{"formula": "(11-20) HfAuZn4 surface", "sg": "P6/mmm, no. 191", "case": "4.3-Å-thick slab", "xc": "r2SCAN+D3(BJ)+SOC", "remark": "doubtful: it includes the strain energy of another functional's geometry", "surface formation energy [J m-2]": 1.52}
{"formula": "Ca2SiO4 (C2S)", "sg": "C2/c, no. 15", "case": "(010) surface, 11.0-Å-thick slab", "xc": "HSE06", "surface formation energy [J m-2]": 0.64}
{"formula": "(10-10) Fe2Mo surface", "sg": "P63/mmc, no. 194", "case": "12.0-Å-thick slab", "xc": "EAM (force field)", "surface formation energy [J m-2]": 2.18}
{"formula": "(100) Ca2MgPd2 surface", "sg": "Immm, no. 71", "case": "4.3-Å-thick slab", "xc": "SevenNet-l3i5 (machine-learned potential)", "surface formation energy [J m-2]": 0.60}
{"formula": "(100) CaMgBi surface", "sg": "I4/mmm, no. 139", "case": "6.8-Å-thick slab", "xc": "r2SCAN+SOC", "remark": "doubtful: it includes the strain energy of another functional's geometry", "surface formation energy [J m-2]": 0.78}
{"formula": "(010) Y6ZnSe5 surface", "sg": "C2/m, no. 12", "case": "6.1-Å-thick slab", "xc": "r2SCAN+SOC", "remark": "doubtful: it includes the strain energy of another functional's geometry", "surface formation energy [J m-2]": 0.96}
{"formula": "(010) Ag2PdO2 surface", "sg": "Immm, no. 71", "case": "9.0-Å-thick slab", "xc": "LAK", "remark": "doubtful: it includes the strain energy of another functional's geometry", "surface formation energy [J m-2]": 0.77}
{"formula": "Sn3BiTe4", "sg": "R-3m", "case": "(10-10) surface, 6.6 Å film", "xc": "LDA", "remark": "doubtful: it includes the strain energy of another functional's geometry", "surface formation energy [J m-2]": 0.41}